Calculated properties

| formula | symmetry | theory | remark | ΔH_mix relative to LaInO (P4/nmm) and NdInO (P4/nmm) [meV/atom] |
|---|---|---|---|---|
| LaNdIn2O2 | Imma | HSE06 | doubtful: it includes the strain energy of another functional's geometry | -81.96 |